DFT results

We ran r2SCAN+rVV10 on Rb3As2Br9 (space group P-3m1) and found that its n-type DOS effective mass is 0.38 m₀, its conduction band effective density of states Nc at 300 K is 6e+18 cm^-3, its E_CB2 − E_CB1 is 0.71 eV, its hole mass is 1.0 m₀, its hole density-of-states effective mass is 2.7 m₀ and its effective valence band density of states (300 K) is 1.1e+20 cm^-3.

When Ca2YPt2 (space group P4/mbm) is calculated with r²SCAN, the ⟨V_Bader⟩(Ca) is 14.3 Å3, the ⟨V_Bader⟩(Y) is 24.4 Å3 and the ⟨V_Bader⟩(Pt) is 34.2 Å3.

We ran r²SCAN on HfRhIrAl (space group I-4m2) and found that its N_5d(EF) of Hf in states/(eV·Hf atom) is 0.20, its N_4d(EF) of Rh in states/(eV·Rh atom) is 0.23, its N_5d(EF) of Ir in states/(eV·Ir atom) is 0.17 and its N_3p(EF) of Al in states/(eV·Al atom) is 0.14.

We ran r2SCAN+rVV10 shifted to the HSE06 gap on RbKSrH4 (space group I4mm) and found that its direct absorption edge (α = 1 μm⁻¹) is 4.15 eV, its calculated absorption onset relative to the band gap is 0.09 eV, its direct absorption edge (α = 10 μm⁻¹) is 4.17 eV, its 589 nm absorption coefficient due to k-conserving transitions is 0.00 per μm and its theoretical maximum power conversion efficiency of a 0.5 μm thick solar cell from direct absorption is 0.0 %.

When Y2GaAs (space group Cmcm) is calculated with r²SCAN, the imaginary part of the interband dielectric function at 3 eV is 12 and the imaginary part of the interband dielectric function at 5 eV is 8.0.

We ran r2SCAN+rVV10 on RbGdTeS (space group R3m) and found that its CBM effective mass is 0.71 m₀.

When LuPdAl (space group P-62m) is calculated with r²SCAN (remark: metallic, and in good metals electrons carry most of the heat), the B/G ratio is 3.83, the longitudinal sound velocity is 4.06 km s⁻¹, the transverse elastic wave velocity vt is 1.79 km s⁻¹, the average speed of sound is 2.02 km s⁻¹, the TD is 226 K and the theoretical minimum κL is 0.60 W m-1 K-1.

We ran r²SCAN on Dy3Co2Ge4 (space group C2/m) (remark: metallic, and in good metals electrons carry most of the heat) and found that its B/G ratio is 1.64, its longitudinal sound velocity is 4.52 km s⁻¹, its transverse elastic wave velocity vt is 2.62 km s⁻¹, its average speed of sound is 2.91 km s⁻¹, its TD is 327 K and its theoretical minimum κL is 0.77 W m-1 K-1.